DFT results

Compound & Symmetry & System & Method & Remark & Result \\
\hline
orthorhombic CuS & Cmcm & electrons & HSE06 + spin-orbit coupling & - & thermopower at 600 K for a doping level of 1e+18 cm⁻³ 10 μV/K; thermopower at 600 K for a doping level of 1e+19 cm⁻³ 10 μV/K; thermopower at 600 K for a doping level of 1e+20 cm⁻³ 11 μV/K; thermopower at 600 K for a doping level of 1e+21 cm⁻³ 14 μV/K \\
BaGaSnH & P3m1 & holes & HSE06 + spin-orbit coupling & - & thermopower at 600 K for a doping level of 1e+18 cm⁻³ 377 μV/K; thermopower at 600 K for a doping level of 1e+19 cm⁻³ 204 μV/K; thermopower at 600 K for a doping level of 1e+20 cm⁻³ 107 μV/K \\
Cu3PSe4 & Pmn21 & electrons & r2SCAN + spin-orbit coupling & The undoped crystal's own electrons and holes change the coefficient by 10 μV/K or more up to 10¹⁸ per cm³ at 600 K and up to 10¹⁹ at 900 K, and the second set's often at heavier doping and lower temperature too. Those values hang on the gap, and on giving electrons and holes the same relaxation time. r2SCAN usually makes a gap too narrow. HSE06 gives these bands a gap of 1.02 eV & thermopower at 600 K for a doping level of 1e+18 cm⁻³ -287 μV/K; thermopower at 600 K for a doping level of 1e+19 cm⁻³ -306 μV/K; thermopower at 600 K for a doping level of 1e+20 cm⁻³ -188 μV/K; thermopower at 600 K for a doping level of 1e+21 cm⁻³ -89 μV/K \\
YSbF8 & P21/m & holes & HSE06 + spin-orbit coupling & The holes are so heavy that they may hop rather than move in bands, which the calculation assumes & thermopower at 600 K for a doping level of 1e+18 cm⁻³ 822 μV/K; thermopower at 600 K for a doping level of 1e+19 cm⁻³ 624 μV/K; thermopower at 600 K for a doping level of 1e+20 cm⁻³ 425 μV/K; thermopower at 600 K for a doping level of 1e+21 cm⁻³ 224 μV/K \\